DFT results

crystal & case & theory & remark & result \\
\hline
bare monoclinic HfO2(001) & ordered monolayer of the phosphonic acid C12H27O3P (R-PO(OH)2 → RPO3H* + H*, R = dodecyl, H* on a surface anion), 3.79 molecules per nm², 1 per cell & optB88-vdW on rev-vdW-DF2 geometries & this kind of calculation missed its lab check; such changes were mostly too negative; includes a rearrangement of the surface & ΔΦ (vacuum level shift, no band bending) -1.56 eV \\
clean alpha-Al2O3 (0001) & ordered monolayer of the amine C6H7N (R-NH2 → RNH2*, R = phenyl), molecular coverage 5.11 nm⁻², 2 per periodic cell & BEEF-vdW on rev-vdW-DF2 geometries & this kind of calculation missed its lab check; such changes were mostly too negative & ΔΦ (vacuum level shift, no band bending) -3.20 eV \\
clean W(110) & ordered monolayer of the phosphonic acid C11H25O4P (R-PO(OH)2 → RPO3H* + ½ H2, R = 11-hydroxyundecyl), molecular coverage 3.54 nm⁻², 1 per periodic cell & optB88-vdW on rev-vdW-DF2 geometries & this kind of calculation missed its lab check; such changes were mostly too negative; noisy by about 0.05 eV & ΔΦ -1.90 eV \\
clean Ru(0001) & ordered monolayer of the carboxylic acid C13H26O2 (R-COOH → RCOO* + ½ H2, R = dodecyl), molecular coverage 4.54 nm⁻², 2 per periodic cell & r2SCAN+rVV10 on rev-vdW-DF2 geometries & this kind of calculation missed its lab check; such changes were mostly too negative & ΔΦ -1.50 eV \\